First-principles data

formula	case	method	remark	result
borophosphosilicate glass with a 3:2:14 molar ratio of boron to phosphorus to silicon (model composition Si₂₈B₆P₄O₇₅)	reaction B-O + H2 → B-H + H-O of one molecule with one B-O bond, at one 1.37 Å bond picked as typical, with the attacked B bonded to 3 O, and the leaving O to 1 B and 1 Si at an angle of 138° to the bond, with the molecule beside it, before it reacts	r2SCAN+rVV10	the glass is a bond-switching model	interatomic distance from the attacked B center to the leaving-group O 1.37 Å; distance between the attacked B and the attacking H of the molecule 2.87 Å; H(attacking)–H(transferred) distance 0.75 Å; O···H distance (leaving atom to transferred atom) 3.55 Å
BSG (Si₃₀B₈O₇₂, B:Si = 4:15)	reaction B-O + NH3 → B-NH2 + H-O of one molecule with one B-O bond, at one 1.36 Å bond picked for a low transition state, with the attacked B bonded to 3 O, and the leaving O to 1 B and 1 Si at an angle of 141° to the bond, with the molecule beside it, before it reacts	r2SCAN+rVV10	the glass is a bond-switching model	interatomic distance from the attacked B center to the leaving-group O 1.43 Å; distance of the molecule's nitrogen atom from the attacked boron atom 1.64 Å; distance of the transferred hydrogen atom from the molecule's nitrogen atom 1.02 Å; O···H distance (leaving atom to transferred atom) 2.63 Å